H2ZnF4 (C2/m) by r2SCAN-L => m_e* 0.54 m₀
NaBrF2 (R-3m, No. 166), under an applied pressure of 10 GPa by DFT (PBEsol) => m_e* 0.73 m₀
C14H6Mn2O6 (P-1, No. 2), under an applied pressure of 1.5 GPa by r2SCAN+D3(BJ) (remark: doubtful) => m_e* 6.01 m₀
theta-Al2O3, [100], [010] shear strain component = +3.38% by DFT (PBEsol) (remark: doubtful: the differences between the cells may be largely numerical noise or rounding) => m_e* 0.37 m₀
C18H4Cl4As4S4 (P-1), -1.5% uniaxial strain along [001] by rVV10 => m_e* 3.07 m₀
AgYTe2 (I-42d, No. 122) by hybrid DFT (HSE06) => m_e* 0.92 m₀
AlS (Cmcm, No. 63), same cell size and shape as GaS by DFT (LDA) (remark: doubtful) => m_e* 0.48 m₀
Sn5Ge3O8 (P4mm, No. 99) by LAK => m_e* 0.29 m₀
CH4N2S (P-421m) by rMGGAC (remark: doubtful) => m_e* 1.81 m₀
marcasite FeS2 (Pnnm), +1.2% uniaxial strain along [010] by TPSS => m_e* 1.58 m₀
FePSe (P2_1/c, No. 14), ε_[001] = -0.75%, uniaxial by hybrid DFT (HSE06) => m_e* 2.45 m₀
Zn6Hg2S6TeSe (Imm2, No. 44), (001) plane strained biaxially by +1.6% by AM05 => m_e* 0.10 m₀
ZrMo2O8 (C2/m, No. 12) by TASK => m_e* 1.04 m₀
La2WO6 (Pmn21), -2.25% biaxial strain in the (001) plane by hybrid DFT (HSE06) => m_e* 1.37 m₀
chloranil (C6Cl4O2), (001) plane strained biaxially by +0.75% by r2SCAN+D3(BJ) (remark: doubtful) => m_e* 3.85 m₀
MgCdZnTe3 (P63mc) by GLLB-SC => m_e* 0.12 m₀
β-acetonitrile (C2H3N) by PBEsol+D3 => m_e* 1.44 m₀
SiC (P3m1, No. 156) by DFT (PBEsol) => m_e* 0.35 m₀ [experiment: SiC (alpha, wurtzite, P63mc): electron mass 0.6 m_e (300 K)]
C10H6Cl2N2S2 (P-1, No. 2), under an applied pressure of 4 GPa by HSE06+D3(BJ) => m_e* 0.71 m₀
Na2SiMoN4 (I-4, No. 82), (001) plane strained biaxially by +1.5% by DFT (r2SCAN) => m_e* 2.25 m₀
BaSr3O3 (Imm2, No. 44), (001) plane strained biaxially by -0.5% by BEEF-vdW (remark: doubtful) => m_e* 0.32 m₀
vacancy-ordered double perovskite Cs2TeBr6 (Fm-3m, No. 225) by DFT (r2SCAN) => m_e* 0.46 m₀
Sr2HfPbO6 (R3, No. 146) by DFT (LDA) => m_e* 0.50 m₀
C4H11NO2Se (Pmn2_1, No. 31) by HSE06+D3 => m_e* 0.99 m₀
2H delafossite CuAlO2, (10-10) plane strained biaxially by +1% by r2SCAN+D4 => m_e* 0.69 m₀
InSe (C2/m), -1.5% biaxial strain in the (100) plane by HSE06+D3 (remark: doubtful) => m_e* 0.24 m₀ [experiment: unstrained InSe (phase not stated): electron mass 0.143 m_e]
KNaLiCu3P2 (R3m, No. 160) by MS2 => m_e* 0.15 m₀
Cu2Tl2SiGeSe8 (C2, No. 5), same cell size and shape as Cu2In2SiGeSe8 by DFT (PBEsol) => m_e* 0.07 m₀
C8H4N2S2 (P21/c) by HSE06+D3 (remark: doubtful) => m_e* 3.43 m₀
Pb2SeBr2 (R-3m, No. 166) by DFT (LDA) => m_e* 0.26 m₀
SrZrSe3 (Pnma, No. 62), ε_[001] = +0.5%, uniaxial by DFT (PBEsol) (remark: doubtful: the gap is so narrow that the bands may be inverted) => m_e* 0.43 m₀
Lu2ScAlO6 (C2/m, No. 12) by SCAN => m_e* 0.57 m₀